DFT results

211 MAX phase AlZr<sub>2</sub>C, dilute Ni impurity / r2SCAN meta-GGA / ΔV per Ni atom -4.2 Å³